Calculated properties

Formula	Symmetry	System	Functional	Theoretical energy band gap [eV]	expt.
FeBr₂	C2/m, monoclinic	-	r2SCAN+U+rVV10	2.56	-
Hg₃C₂H₂	I2₁3, cubic	-	DD-r2SCANH with spin-orbit coupling	5.54	-
Na4NbS2F3	P3m1	-	HSE06+D3	1.76	-
S₃O₄Cl₆	C2, monoclinic	-	r2SCAN+D4	3.10	-
Si2(CN2)N2	Aea2	-	HSE06	5.77	-
SrCaP2Se6	P-1	-	HSEsol	3.14	-
ArCsZnCl₃	P2₁, monoclinic	-	HSE06	6.13	-
BiCl₃	P6₃/m, hexagonal	-	HSE06	4.01	-
BC₈N	Imm2, orthorhombic	-	r2SCANh	2.04	-
ordered K₀.₅Na₀.₅ScTe₂	R3̄m, rhombohedral	-	HSE06	1.49	-
BaAl₂GeSe₆	P1, triclinic	-	HSEsol	2.93	-
K3CuC4	Pbam	-	HSE06	3.59	-
BiAu₃I₆	R3, rhombohedral	-	HSE06	2.61	-
YTeI	Pmmn	-	rev-vdW-DF2	1.24	-
YMnO₃	P2₁/m, monoclinic	-	r2SCAN	1.82	YMnO3 (hexagonal, P63cm): optical gap 1.28 eV (single crystal, 298 K, absorption edge)
ordered GeTe₀.₅Se₀.₅	P6₃mc, hexagonal	-	HSE06	0.35	-
FeRuTe₄	P2/m, monoclinic	-	HSE06	1.03	-
Ra2CdBi2	Ibam	-	HSE06	0.60	-
O3-LiCoO₂	-	-	QSGW	4.53	-
RbTcF5	P4/mmm	-	r2SCAN+rVV10	2.07	-
KY₅Ag₄O₁₀	R3̄m, rhombohedral	-	GW (G₀W₀@r2SCAN)	4.50	-
Cs₂PdBr₄	P4/mmm, tetragonal	-	HSEsol	2.91	-
PtGeS	R3	-	HSE06	1.59	-
KNi₂AlO₆	Cmcm, orthorhombic	-	HSE06	3.32	-
BePO₂F₃	Ima2, orthorhombic	-	r2SCAN	7.29	-
CeIrSi₂	Cmcm, orthorhombic	-	r2SCAN	0.00	-
RbYCdO₃	Cmcm, orthorhombic	start: HSE06	GW (G₀W₀@HSE06)	4.54	-
TiO2	I4/mmm	-	HSE06	4.37	TiO2 (phase not stated): band gap 3.0 eV (298 K)
Mg(BF₄)(HF₂)	Cmme, orthorhombic	-	r2SCAN+rVV10	6.74	-
NaSn₂BS₆	I4̄2d, tetragonal	-	HSE06	3.04	-
ZrMnFe	P3̄m1, trigonal	-	r2SCAN	0.00	-
MgCuP	F4̄3m, cubic	-	HSE06	1.56	-